First-principles data

α-Al2O3 (#167), complex of C substituting for O and Mg substituting for Al (C_O–Mg_Al), charge 0, spin 1/2, about C1 symmetry, nucleus: C with 1 O at 1.57 Å and 3 Al at 1.94 to 2.05 Å, part of the defect and with the most spin; r2SCAN on HSE06 geometries; integrated spin magnetization in the atom's Voronoi volume 0.700 electrons
non-crystalline Ga-Zn oxide of metal composition Ga:Zn = 5:1, O atom (bonded to 2 Ga and 1 Zn; 2.65 Å from the defect) at an O vacancy holding two H (charge +2; as one H on metal and a hydroxyl; the missing O was bonded to 2 Ga and 1 Zn; nearest metals Ga at 1.8 Å, Ga at 2.1 Å, Zn at 2.5 Å, Ga at 2.9 Å and Ga at 3.1 Å); HSE06 on r2SCAN geometries (remark: such values missed their lab check; a learned potential made the glass); nuclear quadrupole coupling constant C_Q of ¹⁷O 5.11 MHz
Co(CH2CHCH2)(CO)3* → Co(CH2CHCH2)(CO)2* + CO* on Co/Si-terminated CoSi2(110); rev-vdW-DF2 (remark: this method puts whole depositions too far uphill; an adsorbed state has a lower form, perhaps behind a barrier); ΔE_r (each adsorbed species calculated separately) -2.67 eV
(0001) face of beta-Si3N4 carrying 6.0 NH2 sites and 6.0 NH sites per nm², band of the symmetric N-H stretch of NH2 bonded to Hf (3 modes per cell) at the reacting site before the step N-H* + N-Hf(NH2)3* → (N)2Hf(NH2)2* + NH3 (earlier: HfCl4 binds at N-H and loses Cl as HCl, then NH3 replaces the grafted group's Cl with NH2, releasing HCl (three times)), slab model with a cell area of 1.5 nm²; r2SCAN+rVV10 (remark: not checked against measurements); infrared intensity per cell for polarization perpendicular to the surface 0.3 km/mol
amorphous phase of In-Ga-Zn-O with 3:1:1 cation stoichiometry, O atom (bonded to 2 In and 3 Zn; to 2 In and 2 Zn without the defect; 3.58 Å from the defect) at interstitial H (charge -1; as H on metal; nearest metals Zn at 1.7 Å, In at 1.8 Å, Zn at 2.8 Å, Ga at 3.1 Å and In at 3.2 Å); LAK on r2SCAN geometries (remark: such values missed their lab check; a learned potential made the glass; usually not the lowest form at this charge); nuclear quadrupole coupling constant C_Q of ¹⁷O 2.61 MHz
amorphous Ga2O3, O atom (bonded to 3 Ga; 2.29 Å from the defect) at an O vacancy (charge +2; the missing O was bonded to 3 Ga; nearest metals Ga at 2.4 Å, Ga at 2.5 Å, Ga at 2.7 Å, Ga at 3.1 Å and Ga at 3.7 Å); HSE06 on r2SCAN geometries (remark: such values missed their lab check; a learned potential made the glass; includes a lasting rearrangement of the glass); nuclear quadrupole coupling constant C_Q of ¹⁷O 5.67 MHz
polar o-phase (Pca21) Hf0.5Zr0.5O2 (001) film with 6 layers of metal ions and vacuum on both sides, P along c, Hf and Zr in alternate planes, 1×2 periodicity, 2 OH⁻ on the positive polar surface and 2 H⁺ on the negative polar surface, doping 1 Be_Hf and 1 V_O per 53 Å², dopant sites in the top cation layer of the positive polar surface; r2SCAN on r2SCAN+rVV10 geometries (remark: not checked against measurements; includes a lasting rearrangement of the host; sensitive to the arrangement of H); change in the vacuum level difference across the slab relative to the undoped slab (positively polarised face minus negatively polarised face) 0.17 eV
gas-phase abstraction from SiF4 by GeH3 to form SiF3 and GeH3F; ωB97X-D3(BJ); distance between the Si and F atoms of the reacting bond in the first reactant 1.57 angstrom; Si–F Mayer bond order in the first reactant (reacting bond) 1.20; Hirshfeld partial charge on the Si atom of the first reactant 0.69 e